- cubic FePd₇ in Fm3̄m: r²SCAN shear modulus 61.8 GPa, E-modulus 167 GPa, Poisson ratio (ν) 0.35, ρ 11.3 g/cm3, K 187 GPa, universal elastic anisotropy (A_U) 0.72
- orthorhombic indium oxide fluoride in Pbcm: r²SCAN ⟨V_Bader⟩(In) 11.7 Å3, ⟨V_Bader⟩(O) 12.4 Å3, ⟨V_Bader⟩(F) 13.6 Å3
- tetragonal Na₂USiO₆ in I4₁/acd: r²SCAN ΔE_f -2.8 eV atom⁻¹
- monoclinic LaYMo₂C₃ in Cm: r²SCAN ΔE_f -0.3 eV atom⁻¹
- La3Co2B2N3 in I4/mmm: r²SCAN stiffness coefficient c11 241 GPa, stiffness coefficient c12 134 GPa, stiffness coefficient c13 108 GPa, stiffness coefficient c33 268 GPa, stiffness coefficient c44 70.7 GPa, stiffness coefficient c66 106 GPa
- orthorhombic Ba₂AgZrS₅ in Cmc2₁: r²SCAN+rVV10 centre of gravity of the occupied S 3p states with respect to the Fermi energy -2.14 eV
- monoclinic CuMgF₅ in C2/c: r²SCAN ΔE_f -2.5 eV atom⁻¹
- tetragonal Y₂Ni₃PtGe₄ in P4̄m2: r²SCAN net magnetic moment μ 0.1 μB/atom
- orthorhombic SrCo₂Si₂ in Cmcm: r²SCAN maximum ρλ over the transport axes 595 ×10⁻¹⁶ Ω m²
- trigonal Ba₃AgSb₂O₉ in P3̄m1: r²SCAN EFG tensor eigenvalue V_zz for Ag -0.98 ×10²¹ V/m², η of the EFG at Ag 0.00, EFG tensor eigenvalue V_zz for Sb 4.58 ×10²¹ V/m², η of the EFG at Sb 0.00, magnitude of C_Q(Sb) 60.2 MHz, highest pure quadrupole resonance frequency of antimony 18.1 MHz
- monoclinic BiMgVO₅ in P2₁/c: r²SCAN bulk/shear modulus ratio 1.79, longitudinal speed of sound 5.02 km s⁻¹, S-wave velocity V_S 2.84 km s⁻¹, average elastic wave velocity v_m 3.16 km s⁻¹, Debye characteristic temperature 391 K, amorphous limit of the lattice thermal conductivity 1.0 W/(m·K)
- monoclinic Cs₂Rb₃InI₆ in C2/m: r²SCAN+rVV10 number of 5p electrons per cesium atom in filled states 6.0, centroid of the occupied Cs 5p PDOS (E_VBM = 0) -7.63 eV, number of 4p electrons per rubidium atom in filled states 6.0, centroid of the occupied Rb 4p PDOS (E_VBM = 0) -10.22 eV, number of 5s electrons per indium atom in filled states 2.0, centroid of the occupied In 5s PDOS (E_VBM = 0) -2.45 eV